With r2SCAN (relaxing), we obtain for a (11-21) grain boundary in Ru with O in hole 1 and C in hole 3 a segregation energy per defect of -0.344 eV, an excess volume of 0.732 Å and a specific resistance of 0.8168 fΩ m².